Computed values

Within OFR2, Ba$_{2}$O$_{8}$Zr$_{3}$ (C2/m, monoclinic) is found to have a volume per atom of 16.3 A^3/atom.

Within DFT-PBEsol, Co$_{2}$Fe$_{2}$Mn (Fmmm, orthorhombic) is found to have a volume per atom of 10.7 A^3/atom.

Co$_{2}$Ge$_{2}$Tm (I4/mmm, tetragonal) was studied in SOGGA, where its volume per atom equals 15.0 A^3/atom.

Ag$_{4}$Ca$_{3}$Sr (P4/mmm, tetragonal) was studied in DFT-r2SCAN, where its volume per atom equals 26.2 A^3/atom.

Within DFT-r2SCAN, MgSn2Sb2 (Cmc21) is found to have a volume per atom of 29.3 A^3/atom.

CaMg2Cu4 (I4/mcm) was studied in DFT-r2SCAN, where its volume per atom equals 17.2 A^3/atom.

Within rSCAN, C$_{9}$Ca$_{9}$SeTe$_{2}$ (P$\bar{6}$2m, hexagonal) is found to have a volume per atom of 20.0 A^3/atom.

Ba$_{3}$S$_{2}$Se$_{2}$Sr$_{3}$Te$_{2}$ (P2/m, monoclinic) was studied in DFT-PBEsol, where its volume per atom equals 33.9 A^3/atom.